Calculated properties

Within r2SCAN+U, Ca$_{8}$PbCu$_{7}$F$_{32}$ (#3) is found to have a density of 4.23 g/cm³ and an energy above competing phases of 18 meV/atom.
Pb$_{5}$Cd$_{3}$S$_{8}$ (#166) was studied in r2SCAN+rVV10, where its density equals 7.11 g/cm³, its energy above competing phases equals 43 meV/atom and its cohesive energy equals 3.43 eV/atom.
LiSiB (#186) was studied in r2SCAN, where its density equals 2.45 g/cm³, its energy above competing phases equals 110 meV/atom and its cohesive energy equals 4.25 eV/atom.
Hf3Zr3Si3P2Se (Cmcm) was studied in r2SCAN, where its density equals 7.89 g/cm³, its energy above competing phases equals 65 meV/atom, its cohesive energy equals 6.10 eV/atom and its states at Fermi level equals 0.41 per eV per atom.
Within r2SCAN, Mg2Pt3O6(OH)4 (R-3) is found to have a density of 4.98 g/cm³, an energy above competing phases of 78 meV/atom and a cohesive energy of 4.30 eV/atom.
Within r2SCAN, CsPd$_{15}$S$_{2}$ (#147) is found to have a density of 8.99 g/cm³, an energy above competing phases of 66 meV/atom, a cohesive energy of 3.94 eV/atom and a states at Fermi level of 1.03 per eV per atom.
Ba$_{2}$Cu$_{3}$O$_{6}$ (#94) was studied in r2SCAN, where its density equals 5.51 g/cm³, its energy above competing phases equals 33 meV/atom and its cohesive energy equals 4.56 eV/atom.
Zn$_{2}$SnGeP$_{4}$ (#82) was studied in r2SCAN, where its density equals 4.36 g/cm³, its energy above competing phases equals 7 meV/atom and its cohesive energy equals 3.23 eV/atom.
Within r2SCAN+rVV10, Co2As2TeSe (P21) is found to have a density of 7.87 g/cm³, an energy above competing phases of 46 meV/atom and a cohesive energy of 3.82 eV/atom.
Within r2SCAN, Ge5TeSe4 (Pm) is found to have a density of 5.15 g/cm³ and a cohesive energy of 3.31 eV/atom.
Within r2SCAN, Zr2Al5Ge (Cmmm) is found to have a density of 4.67 g/cm³, an energy above competing phases of 16 meV/atom, a cohesive energy of 4.65 eV/atom and a states at Fermi level of 0.20 per eV per atom.
Ba$_{19}$Se$_{21}$ (#2) was studied in r2SCAN+rVV10, where its density equals 4.91 g/cm³, its energy above competing phases equals 43 meV/atom and its cohesive energy equals 4.71 eV/atom.
Within optB86b-vdW, K$_{3}$NaCu$_{4}$Se$_{4}$ (#25) is found to have a density of 3.78 g/cm³ and an energy above competing phases of 91 meV/atom.
CaCu$_{2}$Si$_{2}$ (#139) was studied in r2SCAN, where its density equals 4.62 g/cm³, its energy above competing phases equals -35 meV/atom, its cohesive energy equals 4.27 eV/atom and its states at Fermi level equals 0.29 per eV per atom.
Tl$_{4}$In$_{2}$Cr$_{3}$HfTi$_{2}$Se$_{16}$ (#5) was studied in r2SCAN, where its density equals 5.99 g/cm³, its energy above competing phases equals 40 meV/atom, its cohesive energy equals 3.74 eV/atom and its states at Fermi level equals 0.27 per eV per atom.
Within rev-vdW-DF2, CoScTe (#216) is found to have a density of 7.04 g/cm³ and an energy above competing phases of 26 meV/atom.
Within r2SCAN, YAl$_{2}$BO$_{6}$ (#14) is found to have a density of 4.31 g/cm³, an energy above competing phases of 74 meV/atom and a cohesive energy of 6.72 eV/atom.
Within r2SCAN, AuTaN$_{2}$ (#132) is found to have a density of 10.31 g/cm³, an energy above competing phases of 577 meV/atom and a cohesive energy of 5.48 eV/atom.
Within r2SCAN, Zn2BeSe3 (Cmc21) is found to have a density of 5.03 g/cm³, an energy above competing phases of 11 meV/atom and a cohesive energy of 3.26 eV/atom.
KNb$_{2}$O$_{5}$ (#65) was studied in r2SCAN, where its density equals 5.07 g/cm³, its energy above competing phases equals 27 meV/atom, its cohesive energy equals 6.25 eV/atom and its states at Fermi level equals 0.20 per eV per atom.
La$_{8}$Ni$_{3}$CoO$_{16}$ (#12) was studied in r2SCAN, where its density equals 6.98 g/cm³, its energy above competing phases equals 6 meV/atom and its cohesive energy equals 6.38 eV/atom.
Mg$_{17}$Cd$_{12}$ (#217) was studied in r2SCAN, where its density equals 4.57 g/cm³, its cohesive energy equals 1.45 eV/atom and its states at Fermi level equals 0.301 per eV per atom.
Within r2SCAN, Cs$_{3}$Na$_{9}$(BO$_{3}$)$_{4}$ (#1) is found to have a density of 3.54 g/cm³ and a cohesive energy of 4.63 eV/atom.
monoclinic In2ThI6 (P21/c, monoclinic) was studied in r2SCAN+rVV10, where its density equals 5.29 g/cm³, its energy above competing phases equals -3 meV/atom and its cohesive energy equals 3.25 eV/atom.